TiSn₂ [No. 140]
functional: DFT (PBEsol)
density ρ: 7.348 g cm⁻³
mean nearest-neighbor separation: 2.836 Å
cell parameter a: 6.904 Å
mean distance between the titanium site and the 10 closest atoms: 2.862 Å

TaVMo2P4 [Pmm2]
functional: r2SCAN meta-GGA
density ρ: 7.841 g cm⁻³
mean nearest-neighbor separation: 2.443 Å
cell parameter a: 3.199 Å
unit-cell parameter b: 3.236 Å
lattice parameter c: 11.20 Å
mean distance between the vanadium site and the 6 closest atoms: 2.416 Å